Simulation summary

Task: estimate the r²SCAN result for the 197Au Mössbauer spectrum of LaPtAuIn (F-43m).
Answer: electric quadrupole splitting at the gold nucleus 0.00 mm/s

Q: What does r²SCAN give for the Mössbauer signal from 197Au nuclei in HfAgAuZn (No. 216)?
A: The electric quadrupole splitting at the gold nucleus is 0.00 mm/s.

Q: What does r²SCAN give for the Mössbauer signal from 197Au nuclei in CaAu2In (No. 225)?
A: The electric quadrupole splitting at the gold nucleus is 0.00 mm/s.

Task: estimate the r²SCAN result for the Mössbauer signal from 197Au nuclei in Ni4PdAu (No. 216).
Answer: electric quadrupole splitting at the gold nucleus 0.00 mm/s

Task: estimate the r²SCAN result for the Mössbauer signal from 197Au nuclei in AuZnIn (No. 216).
Answer: electric quadrupole splitting at the gold nucleus 0.00 mm/s

Q: What does r²SCAN give for the Mössbauer signal from 197Au nuclei in ScPdAuIn (No. 216)?
A: The electric quadrupole splitting at the gold nucleus is 0.00 mm/s.

Q: What does r²SCAN give for the Mössbauer signal from 197Au nuclei in Li2AuTl (No. 216)?
A: The electric quadrupole splitting at the gold nucleus is 0.00 mm/s.

Task: estimate the r²SCAN result for the Mössbauer signal from 197Au nuclei in Heusler DyAu2In.
Answer: electric quadrupole splitting at the gold nucleus 0.00 mm/s

Q: What does r²SCAN give for the Mössbauer signal from 197Au nuclei in L21 PrAu2In?
A: The electric quadrupole splitting at the gold nucleus is 0.00 mm/s.

Q: What does r²SCAN give for the Mössbauer signal from 197Au nuclei in ThAu2Hg (No. 225)?
A: The electric quadrupole splitting at the gold nucleus is 0.00 mm/s.

Q: What does r²SCAN give for the 197Au Mössbauer spectrum of MgPtAuZn (F-43m)?
A: The electric quadrupole splitting at the gold nucleus is 0.00 mm/s.

Task: estimate the r²SCAN result for the 197Au Mössbauer spectrum of CaPdAuBi (F-43m).
Answer: electric quadrupole splitting at the gold nucleus 0.00 mm/s

Q: What does r²SCAN give for the 197Au Mössbauer spectrum of MgZrCuAu (F-43m)?
A: The electric quadrupole splitting at the gold nucleus is 0.00 mm/s.

Task: estimate the r²SCAN result for the Mössbauer signal from 197Au nuclei in L21 Au2CuAl.
Answer: electric quadrupole splitting at the gold nucleus 0.00 mm/s

Task: estimate the r²SCAN result for the Mössbauer signal from 119Sn nuclei in CeCdSn2 (No. 123).
Answer: electric quadrupole splitting at the tin nucleus -1.82 mm/s and zz component of the Sn electric-field-gradient tensor in its principal axis system 21.5 ×10²¹ V/m²

Task: estimate the r²SCAN result for the Mössbauer signal from 197Au nuclei in Sr4Au (No. 221).
Answer: electric quadrupole splitting at the gold nucleus 0.00 mm/s